- chalcopyrite MgSiN2 (I-42d), (110) surface, 8.2 Å film: PET-OMAD-S (machine-learned potential) specific surface energy 2.18 J m-2
- β-gallium(III) selenide, (010) facet, t_film = 5.8 Å: PBE (remark: doubtful: it includes the strain energy of another functional's geometry) specific surface energy 0.30 J m-2